First-principles data

With DFT (r2SCAN), we obtain for Tl₂Ag₃(PO₄)₃ (C2/c) a band gap pressure coefficient of 72.8 meV/GPa, a calculated ∂E_g/∂(ln V) of -5.81 eV, a calculated slope of the minimum direct gap vs. ln(V/V_0) of -5.41 eV and an inverse volume compressibility of 79.9 GPa.
Calculations on Ca₂GeSe₄ (Ama2) with r2SCAN+rVV10 yield a band gap pressure coefficient of -41.0 meV/GPa, a calculated ∂E_g/∂(ln V) of 1.48 eV, a calculated slope of the minimum direct gap vs. ln(V/V_0) of 1.48 eV and an inverse volume compressibility of 36.2 GPa.
With r2SCAN+rVV10, we obtain for Tl₃AgTe₂ (P2₁/c) a band gap pressure coefficient of -98.4 meV/GPa, a calculated ∂E_g/∂(ln V) of 2.82 eV, a calculated slope of the minimum direct gap vs. ln(V/V_0) of 1.13 eV and an inverse volume compressibility of 28.7 GPa.
With DFT (r2SCAN), we obtain for Na₂Nb₄O₇(SeO₃)₄ (P-1) a band gap pressure coefficient of -4.3 meV/GPa, a calculated ∂E_g/∂(ln V) of 0.24 eV, a calculated slope of the minimum direct gap vs. ln(V/V_0) of 0.00 eV and an inverse volume compressibility of 55.5 GPa.
Calculations on YMnGaO5 (Pbam) with r2SCAN+U yield a band gap pressure coefficient of 28.9 meV/GPa, a calculated ∂E_g/∂(ln V) of -5.35 eV, a calculated slope of the minimum direct gap vs. ln(V/V_0) of -5.17 eV, a log-log slope of magnetic moment versus volume of 0.37 and an inverse volume compressibility of 185 GPa.
Calculations on C₁₀H₁₆N₂S₂ (C2/c) with r2SCAN+rVV10 yield a band gap pressure coefficient of -25.2 meV/GPa, a calculated ∂E_g/∂(ln V) of 0.35 eV, a calculated slope of the minimum direct gap vs. ln(V/V_0) of 0.53 eV and an inverse volume compressibility of 13.8 GPa.
Calculations on C6H8MnN10O2 (Aea2) with r2SCAN+rVV10 yield a band gap pressure coefficient of -187 meV/GPa, a calculated ∂E_g/∂(ln V) of 5.77 eV, a calculated slope of the minimum direct gap vs. ln(V/V_0) of 5.70 eV, a log-log slope of magnetic moment versus volume of 0.02 and an inverse volume compressibility of 30.9 GPa.
With r2SCAN+rVV10, we obtain for C₁₄H₁₄CdO₈ (P-1) a band gap pressure coefficient of -107 meV/GPa, a calculated ∂E_g/∂(ln V) of 2.05 eV, a calculated slope of the minimum direct gap vs. ln(V/V_0) of 1.38 eV and an inverse volume compressibility of 19.2 GPa.
Calculations on (NF₄)(BF₄) (Pbcm) with r2SCAN+rVV10 yield a band gap pressure coefficient of 104 meV/GPa, a calculated ∂E_g/∂(ln V) of -1.92 eV, a calculated slope of the minimum direct gap vs. ln(V/V_0) of -2.42 eV and an inverse volume compressibility of 18.5 GPa.
With r2SCAN+rVV10, we obtain for Ba2ZnHfTe5 (Cmc21) a band gap pressure coefficient of -61.6 meV/GPa, a calculated ∂E_g/∂(ln V) of 2.09 eV, a calculated slope of the minimum direct gap vs. ln(V/V_0) of 1.86 eV and an inverse volume compressibility of 34.0 GPa.
With r2SCAN+rVV10, we obtain for YbBr₂ (Pbcn) a band gap pressure coefficient of 97.4 meV/GPa, a calculated ∂E_g/∂(ln V) of -2.92 eV, a calculated slope of the minimum direct gap vs. ln(V/V_0) of -2.92 eV and an inverse volume compressibility of 30.0 GPa.
Calculations on K₃CuP₂S₇ (P2₁/c) with r2SCAN+rVV10 yield a band gap pressure coefficient of -12.4 meV/GPa, a calculated ∂E_g/∂(ln V) of 0.27 eV, a calculated slope of the minimum direct gap vs. ln(V/V_0) of 0.47 eV and an inverse volume compressibility of 21.7 GPa.
With DFT (r2SCAN), we obtain for Cu2FeSnS4 (I-42m) a band gap pressure coefficient of 10.9 meV/GPa, a calculated ∂E_g/∂(ln V) of -0.83 eV, a calculated slope of the minimum direct gap vs. ln(V/V_0) of 0.40 eV, a log-log slope of magnetic moment versus volume of 0.19 and an inverse volume compressibility of 76.4 GPa.
Calculations on BaO (P63/m) with r2SCAN+rVV10 yield a band gap pressure coefficient of -66.9 meV/GPa, a calculated ∂E_g/∂(ln V) of 2.19 eV, a calculated slope of the minimum direct gap vs. ln(V/V_0) of 1.30 eV and an inverse volume compressibility of 32.7 GPa. In experiments on BaO (Fm-3m), the bulk modulus is 70.7 GPa (298 K, adiabatic).
Calculations on Sc₃IrO₇ (C222₁) with DFT (r2SCAN) yield a band gap pressure coefficient of 0.1 meV/GPa, a calculated ∂E_g/∂(ln V) of -0.01 eV, a calculated slope of the minimum direct gap vs. ln(V/V_0) of -0.21 eV, a log-log slope of magnetic moment versus volume of 0.01 and an inverse volume compressibility of 169 GPa.
Calculations on InVO₂(SeO₃)₂ (Pm) with DFT (r2SCAN) yield a band gap pressure coefficient of 1.1 meV/GPa, a calculated ∂E_g/∂(ln V) of -0.04 eV, a calculated slope of the minimum direct gap vs. ln(V/V_0) of -0.09 eV and an inverse volume compressibility of 37.2 GPa.